crystal; space group; system; method; remark; energy of substitution [eV]
Au3CuIn2; P4mm; Pb substituting for In (next to 6 Au and 4 Cu), 1 in 8; r2SCAN; -; 0.75
A15 Ta3Au; Pm-3n; Ti substituting for Au, 1 in 8; r2SCAN; -; -0.74
monoclinic MoTa4Se10; Cm; Bi dopant on a Ta site (BiTa) (site 3 of 4), 1 out of 12; rVV10; -; 3.39
Ga4Al4As7Sb; Cm; Ge substituting for Al (site 4 of 4), 1 in 8; r2SCAN+rVV10; -; 1.95
monoclinic ZrHfSeTe3; Cm; I dopant on a Te site (ITe) (site 2 of 3), 1 out of 18; r2SCAN+D3(BJ); -; -0.35
tetragonal SnMg2SrSi; I4mm; Sb dopant on a Sn site (SbSn), 1 out of 5; MACE-MPA-0 (machine-learned potential); -; -0.30
Nb5Si3; Fmmm; Ir substituting for Si (10-fold site), 1 in 12; TM; doubtful: it includes the strain energy of another functional's geometry; 1.60
hexagonal RuWHfC; P-6m2; Re dopant on a W site (ReW), 1 out of 8; WC; doubtful: it includes the strain energy of another functional's geometry; 0.43
BaLaZn2Si2; P-3m1; Mg substituting for Zn, 1 in 8; r2SCAN+SOC; -; 0.72
TaNbAsP; Pc; V substituting for Ta (site 1 of 2), 1 in 8; PBEsol; -; 0.40
hexagonal GaTi2N; P6_3/mmc; Mo dopant on a Ti site (MoTi), 1 out of 16; r2SCAN+SOC; -; 1.95
orthorhombic VNbO5; Pnma; Hf dopant on a Nb site (Hf_Nb), 1 out of 4; PBEsol; doubtful; 0.17
tetragonal CoTa4P; I422; C dopant on a P site (CP), 1 out of 4; r2SCAN+SOC; -; 2.93
orthorhombic Rh4MgSr2As3; C222; Au dopant on a Rh site (AuRh) (site 2 of 3), 1 out of 12; r2SCAN+SOC; doubtful: it includes the strain energy of another functional's geometry; 1.28
monoclinic ZnRhY6; C2/m; Ag dopant on a Zn site (AgZn), 1 out of 4; vdW-DF-C09; doubtful: it includes the strain energy of another functional's geometry; 0.05
Heusler MnCo2Si; Fm-3m; Ti substituting for Co, 1 in 16; HSE06; doubtful: it includes the strain energy of another functional's geometry; 0.65
tetragonal Ni8Co; I4/mmm; Pt dopant on a Ni site (PtNi) (next to 1 Co and 11 Ni), 1 out of 24; r2SCAN; -; -0.24
orthorhombic GaIrSc; Pnma; Zn dopant on a Ga site (ZnGa), 1 out of 8; MACE-MPA-0 (machine-learned potential); -; 0.60
tetragonal VRb2Cl5Br; I4mm; Cr dopant on a vanadium site (Cr_V), 1 out of 4; r2SCAN; doubtful: the run may have ended in a false, metastable or unconverged electronic or spin state; 0.71
monoclinic barium indium oxide; C2/c; Zn dopant on an In site (ZnIn), 1 out of 8; HSE06; -; 1.82
tetragonal Mo5V3; P4/mmm; Ti dopant on a vanadium site (Ti_V) (site 1 of 2), 1 out of 12; HSE06; -; 0.19
W; Pm-3n; Fe substituting for W (12-fold site), 1 in 32; PET-OMat-S (machine-learned potential); -; 0.31
orthorhombic Ga2BaSe4; Cccm; S dopant on a Se site (SSe) (site 1 of 2), 1 out of 16; PBEsol; -; -0.22
In4Al2P3As3; Pmm2; S substituting for P (site 2 of 3), 1 in 6; HSE06; doubtful: it includes the strain energy of another functional's geometry; 0.61
HfZr5P6; C2/m; Ti substituting for Zr (site 3 of 3), 1 in 15; PET-OMat-S (machine-learned potential); -; 0.68
rhombohedral CoMgLi2F6; R3; Zn dopant on a Li site (ZnLi) (6-fold site), 1 out of 8; MS0; doubtful: it includes the strain energy of another functional's geometry; 4.55
trigonal Al3Au2Y3; P31m; Ni dopant on an Au site (NiAu), 1 out of 6; MACE-MPA-0 (machine-learned potential); doubtful: it relaxed to a cell whose proportions differ from the given one's by over 8%; 0.86
tetragonal Pd9MoMg2; P4/mmm; In dopant on a Mg site (InMg), 1 out of 8; HSE06; -; -0.14
cubic Ir7Mo; Fm-3m; Ni dopant on an Ir site (NiIr) (next to 10 Ir and 2 Mo), 1 out of 28; r2SCAN+rVV10; -; 0.49
trigonal PbZr2Ba3O9; P-3m1; Ta dopant on a Zr site (TaZr), 1 out of 6; r2SCAN; -; 1.76
trigonal Sn5Ge7; P3; As dopant on a Ge site (AsGe) (next to 1 Ge and 3 Sn), 1 out of 21; r2SCAN; doubtful; 0.08
trigonal Pb2MgS2Se; P3m1; Sb dopant on a Se site (SbSe), 1 out of 4; HSE06; doubtful: it includes the strain energy of another functional's geometry; 2.70